First-principles data

r2SCAN+rVV10 predicts that MoC(10-10) [P-6m2] deposited on Ru(10-10) [P6_3/mmc] has a work of separation of 5.43 J m-2, a shortest distance across the interface of 2.09 Å and a contact potential difference V_CPD of 0.85 eV.

r2SCAN+rVV10 predicts that LaH2(111) [Fm-3m] deposited on BeSiN2(010) [Pna2_1] has a shortest distance across the interface of 1.56 Å and an interface dipole potential step ΔV of -1.55 eV.

r2SCAN+rVV10 with HSE06 band edges predicts that a PbBr2(001) [Pnma]/As2Te3(001) [C2/m] stack has a hole barrier from the film into the substrate of -2.01 eV.

DFT (r2SCAN) gives Co3Ru on top of amorphous ZrO2 (remark: a learned potential made the glass; this method failed a lab check: effective work function on HfO₂) an effective work function of 4.505 eV.

r2SCAN+rVV10 predicts that ScGe(111) [Cmcm] deposited on Ta3AlC2(0001) [P6_3/mmc] has a work of separation of 3.75 J m-2, a shortest distance across the interface of 2.60 Å and a contact potential difference V_CPD of -0.91 eV.

r2SCAN+rVV10 with HSE06 band edges gives 1L-PbFI/1L-MoTe2 (remark: this method failed a lab check: barrier for holes) a hole barrier from the bottom layer into the top layer of 1.928 eV.

r2SCAN with HSE06 band edges predicts that a V3B2 contact to GaN(10-10) (remark: this method failed its lab check) has a φ_Bn of 0.89 eV and a φ_Bp of 2.27 eV.

DFT (r2SCAN) predicts that crystalline AgTa on top of amorphous ZrO2, with 7 interfacial O atoms per nm² (remark: a learned potential made the glass) has a work function Φ of the detached electrode of 4.704 eV and a W_sep (unrelaxed) of 2.323 J m-2.

r2SCAN+rVV10 gives C49-type TiSi2(010) with a Ta(110) overlayer (remark: this method failed its lab check) a work of separation of 4.28 J m-2, a work of adhesion (capped at twice the metal surface energy) of 4.28 J m-2 and a Young contact angle θ_Y of 60 deg.

r2SCAN+rVV10 predicts that TiC(100) [Fm-3m] deposited on LiRhO2(0001) [R-3m] (remark: this method failed a lab check: work of separation) has a work of separation of 0.81 J m-2.

r2SCAN+rVV10 with HSE06 band edges gives a HfS3(001) [P2_1/m]/AlAs(110) [F-43m] stack a hole barrier from the film into the substrate of -0.72 eV and an electron barrier from the substrate into the film of -0.76 eV.

r2SCAN+rVV10 with HSE06 band edges predicts that I4/mmm Ba2ZnN2(110) on I-42d AgInS2(101) has a hole barrier from the film into the substrate of 0.44 eV and an electron barrier from the substrate into the film of 0.17 eV.